First-principles data

(312) Sc<sub>2</sub>Co surface [I4/mcm] by r2SCAN meta-GGA → γ<sub>surf</sub> 1.26 J/m²
CaRh<sub>2</sub>B<sub>2</sub> [Fddd] by r2SCAN meta-GGA → magnetic moment 0.00 μB/atom
Cr<sub>2</sub>B<sub>3</sub> [Cmcm] by G₀W₀@r2SCAN → G0W0 quasiparticle lifetime of electrons 2 eV above the Fermi level 3.7 fs, single-shot GW inelastic MFP of excited electrons at 2 eV 0.6 nm, single-shot GW inelastic MFP of excited electrons at 5 eV 0.4 nm, hot-hole lifetime at 2 eV (G0W0) 4.1 fs, hot-hole inelastic mean free path λ<sub>h</sub> at 2 eV from one-shot GW 1.0 nm
TiW2O8 [C2/c] by an optimally tuned hybrid (PBE-based) → tuned fraction of short-range exact exchange 20.0 %, WF spread Ω for the orbital used to tune the hybrid 1.11 Å²
GeI2 [R-3m], (01-18) surface by r2SCAN+rVV10 → γ<sub>surf</sub> 0.22 J/m²
Sr<sub>4</sub>Al<sub>6</sub>O<sub>12</sub>S [I-43m] by Boltzmann equation in r2SCAN → relative coherence contribution to the lattice thermal conductivity at 300 K (BTE, r2SCAN) 29.86 %, ratio of maximum to minimum directional lattice thermal conductivity at 300 K from the Boltzmann transport equation with the r2SCAN functional 1.00, κ<sub>lat</sub> along the lowest-conductivity axis (T = 300 K, r²SCAN) 1.79 W/(m K), mean phonon Γ/ω at 300 K (r2SCAN BTE) 4.00 %, orientation-averaged phonon thermal conductivity at 300 K from r²SCAN Boltzmann transport calculations 1.79 W/(m K)
tetragonal BaTiO<sub>3</sub> [P4mm] by HSE06 hybrid DFT → clamped-ion dielectric permittivity ε(∞) 4.91, lowest optical phonon frequency at Γ -122 1/cm, top of the phonon spectrum at Γ with the LO–TO correction applied 773 1/cm; vs experimental value: electronic permittivity 5.8 (square of refractive index)
Rb<sub>2</sub>CdSnS<sub>4</sub> [I-42m], gap: own, wavelength: 589, thickness: 500 by r2SCAN with independent particles and HSEsol's gap, where absorption reaches 1 per μm → optical absorption edge taken at α = 1 μm⁻¹ 3.28 eV
NbZn2Al [P4/mmm] by r2SCAN with the coupling to phonons → r2SCAN electronic specific heat coefficient γ, including any spin-orbit correction 2.32 mJ/(mol K²)
(011) Lu<sub>2</sub>ZrO<sub>5</sub> surface [Cmcm] by r2SCAN meta-GGA → γ<sub>surf</sub> 1.15 J/m²
CuBC<sub>4</sub>N<sub>4</sub> [P-43m] by Boltzmann equation in the hybrid HSE06 → mean relative phonon linewidth at 300 K (BTE, HSE06) 9.33 %
MgZrO<sub>3</sub> [R-3] by HSE06 hybrid DFT → theoretical minimum direct band gap 6.23 eV